Computed values

formula & space group & method & permittivity at 633 nm (ε1) & permittivity at 633 nm (ε2) \\
\hline
Pt$_{2}$Ni$_{5}$Fe & I4/mmm & r2SCAN meta-GGA & -17 & 28 \\